Al3 As1 Sb2 (I-4m2, No. 119), +3% uniaxial strain along [001] | PET-OMat-S+D3(BJ) (machine-learned potential) | energy relative to the unstrained cell: 4.205 meV/atom | uniaxial stress, positive in tension: 1.732 GPa
Cr1 F6 Rb1 (R-3, No. 148), -3.6% biaxial strain in the (0001) plane | MACE-MPA-0 (machine-learned potential) (remark: doubtful) | energy relative to the unstrained cell: 7.713 meV/atom | mean in-plane stress, positive in tension: -1.697 GPa
ordered Cs0.75Rb0.25Br (Cmmm, No. 65), +2% uniaxial strain along [001] | r2SCAN | energy relative to the unstrained cell: 0.583 meV/atom | uniaxial stress, positive in tension: 0.201 GPa
Ag1 Pd2 Sr2 (Immm, No. 71), +0.75% shear strain between [010] and [100] | MACE-MPA-0 (machine-learned potential) | energy relative to the unstrained cell: 0.129 meV/atom | shear stress: 0.218 GPa
As2 Ge1 Te4 (R-3m, No. 166), -1.2% biaxial strain in the (0001) plane | LDA | energy relative to the unstrained cell: 2.334 meV/atom | mean in-plane stress, positive in tension: -1.185 GPa
Mo1 Nb2 O8 (P1, No. 1), +1.6% biaxial strain in the (001) plane | LDA | energy relative to the unstrained cell: 5.604 meV/atom | mean in-plane stress, positive in tension: 3.997 GPa
FeSi-type PdAl, +2.25% shear strain between [110] and [001] | MACE-MPA-0 (machine-learned potential) | energy relative to the unstrained cell: 1.419 meV/atom | shear stress: 1.380 GPa
ordered Mg0.5Zn0.5S (I-42d, No. 122), +2% uniaxial strain along [110] | PBEsol | energy relative to the unstrained cell: 1.619 meV/atom | uniaxial stress, positive in tension: 1.239 GPa
Ca2 F8 Sn1 (C2/m, No. 12), +2.25% shear strain between [010] and [001] | PBEsol | energy relative to the unstrained cell: 0.335 meV/atom | shear stress: 0.345 GPa
BaSi2 (P4332), +1.2% biaxial strain in the (001) plane | r2SCAN | energy relative to the unstrained cell: 2.300 meV/atom | mean in-plane stress, positive in tension: 1.183 GPa
chalcopyrite magnesium silicon nitride, +3% uniaxial strain along [110] | r2SCAN | energy relative to the unstrained cell: 5.634 meV/atom | uniaxial stress, positive in tension: 5.807 GPa
As1 Ga2 In2 Sb3 (Pmm2, No. 25), -2% biaxial strain in the (100) plane | PBEsol | energy relative to the unstrained cell: 7.097 meV/atom | mean in-plane stress, positive in tension: -1.901 GPa